Simulation summary

Task: estimate the GAM result for GePt10Si (P-1).
Answer: electronic DOS in a window of about ±0.4 eV centered on the Fermi energy 0.820 states/eV per atom

Task: estimate the HSE result for S2Se5TeTi4 (P3m1).
Answer: electronic DOS in a window of about ±0.4 eV centered on the Fermi energy 0.229 states/eV per atom

Q: What does HSE give for SeZr (P63/mmc)?
A: The electronic DOS in a window of about ±0.4 eV centered on the Fermi energy is 0.282 states/eV per atom.

Task: estimate the r²SCAN result for Ge4Se7Te (P3m1) (remark: doubtful).
Answer: electronic DOS in a window of about ±0.4 eV centered on the Fermi energy 0.293 states/eV per atom

Task: estimate the r²SCAN result for AlFeO2Sr6 (Fm-3m).
Answer: electronic DOS in a window of about ±0.4 eV centered on the Fermi energy 0.774 states/eV per atom, spin polarization around the Fermi energy -70.46 % and largest single-site spin moment (m_max) 2.767 μB

Q: What does GGA-PBEsol give for CoGe (Pnma)?
A: The electronic DOS in a window of about ±0.4 eV centered on the Fermi energy is 0.826 states/eV per atom and the largest normal-mode wavenumber at the simulation cell's Brillouin-zone center is 305.4 cm⁻¹.

Q: What does GGA-PBEsol give for C6Mo3Si2Ti (P3m1) (-0.75% uniaxial strain parallel to [0001])?
A: The electronic DOS in a window of about ±0.4 eV centered on the Fermi energy is 0.430 states/eV per atom, the E_strain is 0.593 meV per atom and the tension-positive uniaxial stress is -2.325 GPa.

Q: What does LDA give for Nb4Au (Fmmm)?
A: The electronic DOS in a window of about ±0.4 eV centered on the Fermi energy is 0.939 states/eV per atom.

Task: estimate the r²SCAN result for TaNbVN3 (P3).
Answer: electronic DOS in a window of about ±0.4 eV centered on the Fermi energy 0.262 states/eV per atom

Q: What does WC give for PdCdAu2 (F222)?
A: The electronic DOS in a window of about ±0.4 eV centered on the Fermi energy is 0.275 states/eV per atom.

Task: estimate the HSE result for Al2Ir3Mn (P-3m1).
Answer: electronic DOS in a window of about ±0.4 eV centered on the Fermi energy 0.194 states/eV per atom, spin polarization around the Fermi energy 39.37 % and largest single-site spin moment (m_max) 4.147 μB

Task: estimate the GGA-PBEsol result for GePdTi (Pnma).
Answer: electronic DOS in a window of about ±0.4 eV centered on the Fermi energy 0.470 states/eV per atom, modulus of rigidity (Hill average) 78.03 GPa, Young's modulus E in the Hill approximation 202.9 GPa, VRH Poisson's ratio 0.300, polycrystalline P-wave velocity 5.749 km s⁻¹ and isotropic aggregate V_S 3.070 km s⁻¹

Task: estimate the r²SCAN result for AgRhCo4Al6 (I4/mmm).
Answer: electronic DOS in a window of about ±0.4 eV centered on the Fermi energy 0.384 states/eV per atom, largest normal-mode wavenumber at the simulation cell's Brillouin-zone center 399.6 cm⁻¹ and RhCo2Al3–AgCo2Al3 mixing energy (P4/mmm endmembers as reference) 30.64 meV per atom

Q: What does LDA give for MgSc2 (Cmcm)?
A: The electronic DOS in a window of about ±0.4 eV centered on the Fermi energy is 1.299 states/eV per atom.

Task: estimate the r²SCAN result for Fe2InPb (Imm2).
Answer: electronic DOS in a window of about ±0.4 eV centered on the Fermi energy 0.505 states/eV per atom, spin polarization around the Fermi energy -24.93 %, largest normal-mode wavenumber at the simulation cell's Brillouin-zone center 254.6 cm⁻¹, largest single-site spin moment (m_max) 2.733 μB and FeIn–FePb mixing energy (P6/mmm endmembers as reference) -24.14 meV per atom

Q: What does HISS give for ZrNbTiN3 (P6322)?
A: The electronic DOS in a window of about ±0.4 eV centered on the Fermi energy is 0.405 states/eV per atom.